Calculations on As3P2SbScY5 [Cm] with DFT-PBEsol yield a B0 of 82 GPa.
With DFT-PBEsol, we obtain for the zirconium manganese boride ZrMn2B2 [I4/mmm] an electronic density of states near the Fermi level (within about 0.2 eV) of 0.749 states/eV per atom, a spin polarisation of the electronic states near the Fermi level of 51.94 %, a VRH shear modulus G of 102.6 GPa, a Young's modulus (Voigt–Reuss–Hill average) of 270.6 GPa, a C11 of 316.7 GPa and a C12 of 277.9 GPa.
Calculations on a Mn atom occupying a Cu lattice site in titanium copper oxide Ti3Cu2O [P4132] (1 out of 8) with DFT (LDA) yield an electronic density of states near the Fermi level (within about 0.4 eV) of 0.972 states/eV per atom, a spin polarisation of the electronic states near the Fermi level of 0.03 %, a net spin magnetisation per cell of 1.294 Bohr magnetons and a maximum local spin moment of 2.109 Bohr magnetons.
With vdW-DF3-opt1, we obtain for the Ta-Rh-Pt compound Ta5Rh4Pt [P4/mmm] (remark: doubtful: it includes the strain energy of another functional's geometry) a formation energy per atom of -0.52 eV atom⁻¹.